Computed values

Formula  Space group  System  Method  Remark  Result  measured
orthorhombic In2VO5  Cmcm, no. 63  (010) face, slab thickness = 10.7 Å  PBEsol  -  magnetic moment per atom 0.07 μB/atom  -
trigonal Y3PtAuAgIn3  P3, no. 143  -  r2SCAN+D3(BJ)-ATM  -  density of electronic states g(E) within roughly 0.4 eV on either side of the Fermi level 0.391 states/eV per atom  -
monoclinic MgV2Cl6  C2/m, no. 12  -  r2SCAN+D3(BJ)  not the ground state  mean interlayer d-spacing 5.756 angstrom  -
monoclinic Zn4Sb3PI4  Cm, no. 8  -  rev-vdW-DF2  -  strong optical absorption onset E_onset at 10 μm⁻¹ 1.911 eV; power reflection coefficient at 589 nm 32.01 %; index of refraction at 589 nm 3.454; imaginary refractive index (589 nm) 0.695; index of refraction at 193 nm 1.433; imaginary refractive index (193 nm) 1.492  -
tetragonal TaPd  P4/mmm, no. 123  (110) face, slab thickness = 11.8 Å  HSE06  -  density of electronic states g(E) within roughly 0.2 eV on either side of the Fermi level 0.682 states/eV per atom  -
Ra2CaSeO6  Fm-3m  -  r2SCAN  -  formation energy -2.33 eV/atom  -
tetragonal MoCo8  I4/mmm, no. 139  neutral N at an interstitial site, 27-atom supercell, Co-rich conditions  BLYP  doubtful: it includes the strain energy of another functional's geometry  ΔE_f 0.16 eV  -
monoclinic Cs2PaF7  C2/c, no. 15  neutral Li at an interstitial site, vs. pure elements, 40 atoms/cell  r2SCAN  doubtful: it includes the strain energy of another functional's geometry  ΔE_f -1.19 eV  -
monoclinic Na4Y2ScInSe8  C2/m, no. 12  -  r2SCAN  -  conduction-band effective mass 0.23 m_0  -
monoclinic La2AgAuSi2  C2/m, no. 12  -  HSE06  -  density of electronic states g(E) within roughly 0.4 eV on either side of the Fermi level 0.377 states/eV per atom  -
orthorhombic ruthenium diboride  Pmmn, no. 59  -  LDA  -  density of electronic states g(E) within roughly 0.4 eV on either side of the Fermi level 0.257 states/eV per atom  -
monoclinic Sr2Ca4SeTe5  C2/m, no. 12  -  r2SCAN  doubtful  conduction-band effective mass 0.37 m_0  -
tetragonal TaVW4  P4/mmm, no. 123  (110) face, slab thickness = 6.7 Å  r2SCAN  -  density of electronic states g(E) within roughly 0.2 eV on either side of the Fermi level 0.885 states/eV per atom  -
monoclinic NiPt  C2/m, no. 12  -  HSE06  -  calculated energy gap 0.00 eV  Pt0.5Ni0.5 (alloy, disordered fcc, Fm-3m): band gap = 0 eV (a metal, no gap)
Mg2CdZnO4  I-42m  Cu substituting for Cd, 1 in 8  PBEsol  -  total spin magnetic moment of the cell 1 Bohr magnetons; largest local spin magnetic moment μ_spin 0.576 Bohr magnetons  -
trigonal Na2SrO2  P-3m1, no. 164  (11-20) face, slab thickness = 7.5 Å  HSE06  -  ionization potential 4.30 eV  -
ScInS3  P21/m  sheet, 2 layers  rVV10  -  ionization potential 6.49 eV  -
hexagonal ZrMoN2  P-6m2, no. 187  -  r2SCAN  -  a 3.639 angstrom; unit-cell edge length c 4.470 angstrom  -
GeSi3C3Sn  C2  neutral Si-on-Sn antisite, 32-atom cell, from the pure elements  HSE06  -  ΔE_f -1.04 eV  -
trigonal Au3Ag2In4  P3m1, no. 156  neutral Ag antisite on the Au site (next to 1 Ag and 7 In), periodic cell with 36 atoms  rMS-RPBEl  -  density of electronic states g(E) within roughly 0.4 eV on either side of the Fermi level 0.352 states/eV per atom  -
rhombohedral Ca3GeN3  R-3, no. 148  -  PET-OMAD-S (machine-learned potential)  -  cell volume per atom 15.8 Å³ per atom  -
monoclinic TiSn2S2Se4  C2/m, no. 12  -  r2SCAN+D3(BJ)  -  cell volume per atom 24.0 Å³ per atom  -
Hg3Zn2SeTe4  Imm2  neutral Hg vacancy (site 2 of 3), 30-atom cell, from the pure elements  HSE06  doubtful: it includes the strain energy of another functional's geometry  ΔE_f 2.34 eV  -
orthorhombic zinc oxide  Pnma, no. 62  (100) face, slab thickness = 8.5 Å  r2SCAN-L  doubtful: it includes the strain energy of another functional's geometry  surface energy per unit area 0.75 J/m²  -
tetragonal Ti4CoZn3  P4/mmm, no. 123  (110) face, slab thickness = 6.4 Å  HSEsol  -  calculated energy gap 0.00 eV  -
monoclinic Cu3AgCd2Ge2Te8  C2, no. 5  -  r2SCAN  -  cell volume per atom 29.4 Å³ per atom  -
monoclinic CaCdC4N4S4  C2, no. 5  -  PET-MAD-S 1.6 (machine-learned potential)  -  Hill shear modulus 6.13 GPa; polycrystalline Young's modulus (Hill) 15.61 GPa; maximum phonon frequency at Γ (simulation cell) 1955 cm⁻¹; Hill-averaged Poisson ratio 0.274; longitudinal sound speed in the polycrystalline material 2.921 km s⁻¹; polycrystalline transverse sound velocity 1.631 km s⁻¹  -
ZrTi5C6  P-3m1  -  r2SCAN  -  density of electronic states g(E) within roughly 0.4 eV on either side of the Fermi level 0.141 states/eV per atom  -
monoclinic CsNiC3N3S3  P21/c, no. 14  -  r2SCAN+rVV10  -  largest local spin magnetic moment μ_spin 1.595 Bohr magnetons  -
TaSn2  I4/mcm  (101) surface, 6.5 Å film  r2SCAN+SOC  doubtful: the cells may differ in a second way, such as a distortion that only some of them made, so their differences needn't come from the stated change  surface energy per unit area 1.06 J/m²  -
cubic barium zirconate  -  Ca replacing Ba, 1-in-7 replacement  r2SCAN  -  a 4.197 angstrom; lattice volume change on a per-atom basis -0.658 %  -
monoclinic ZrSnPtS6  Cm, no. 8  neutral Sn vacancy defect, periodic cell with 36 atoms  HSE06  -  calculated widest gap in the density of states around E_F 1.180 eV; calculated HOMO-LUMO gap 1.180 eV  -